DFT results

DFT-PBEsol predicts that hexagonal Pd6SiTe2 (P-62m, #189) has a density of 10.20 g/cm³, an energy above competing phases of 49 meV/atom and a states at Fermi level of 0.32 per eV per atom.

DFT-r2SCAN gives monoclinic ZrAs2O7 (P2_1, #4) a volume of 16.5 Å³/atom.

DFT-r2SCAN gives the hexagonal Ni3N (10-11) surface (NM calculation) a surface energy of 1.77 J/m2.

DFT-r2SCAN predicts that rhombohedral Rh4Sb3Te5 (R3, #146) has a shear modulus of 65 GPa and a Young's modulus of 164 GPa.

DFT-HSE06 predicts that Zn2InSbN4 (Pmn21) has a calculated band gap of 1.38 eV.

DFT-r2SCAN predicts that hexagonal Mn3Fe7Ge6 (P-62m, #189) has a volume of 13.3 Å³/atom.

DFT-r2SCAN gives the orthorhombic Cs2Cu2ThS4 (010) surface (Pbam, #55) a surface energy of 0.23 J/m2.

r2SCAN+rVV10 predicts that a neutral Te vacancy in MgInSbTe (Pca21) has a change of the net moment by a vacancy of 0.00 μB.